Calculated properties

We ran DFT-LDA on ordered In0.5Al0.5Sb (#156) and found that its cell volume per atom is 31.0 Å^3/atom.